With r²SCAN, we obtain for ZnMgO2 in Pmc2_1 a gap slope with pressure of 24.1 meV/GPa, a calculated gap slope with log volume of -3.29 eV, a calculated least direct gap slope with log volume of -3.29 eV and a hydrostatic bulk modulus of 136 GPa.
With r²SCAN, we obtain for Au5Pd4Ti in P-1 a field gradient Vzz (Ti) of 1.29 ×10²¹ V/m², a field gradient's asymmetry (Ti) of 0.42, a quadrupole coupling size (Ti) of 7.72 MHz and a highest NQR line (Ti) of 1.62 MHz.